First-principles data

clean (-111)-oriented monoclinic HfO2 surface, surface O atom (bonded to 3 Hf, and to S of the adsorbate; 0.2 Å below the adsorbate-free surface's top heavy atom) beside reacted SF4 (split into F3S (on Hf and O) and F (on Hf)), coverage 0.76 per nm² | r2SCAN ΔSCF on r2SCAN+rVV10 geometries (remark: its lab check passed, but had no case like this; other products may be lower) | binding energy E_b of the oxygen 1s level with respect to the vacuum level of the surface without adsorbates (calibrated to one measured line): 538.65 eV | binding energy offset of the oxygen 1s photoemission peak from the substrate's own peak: 3.17 eV | initial-state O 1s chemical shift referenced to the substrate signal: 2.27 eV | final-state component of the O 1s CLS (referenced to the substrate line): 0.90 eV
OH-terminated α-cristobalite SiO2(101) bearing 4.9 single Si–OH groups per square nanometer, O atom (in CH3AlClO3; bonded to H and O; accepting an H bond from O, donating an H bond to O) of the adsorbed product of the step O-AlMeCl* + O3 → O-AlCl(CH2-OOOH)* (earlier: AlMe2Cl monomer binds at O-H and loses Me as CH4), coverage 0.61 per nm² | PBEsol ΔSCF on r2SCAN+rVV10 geometries (remark: its lab check passed, but had no case like this; the product may have lower forms; less sure, as electrons probably drifted into a level that the hole pulls down) | binding energy E_b of the oxygen 1s level with respect to the vacuum level of the surface without adsorbates (calibrated to one measured line): 539.37 eV | binding energy offset of the oxygen 1s photoemission peak from the substrate's own peak: 1.43 eV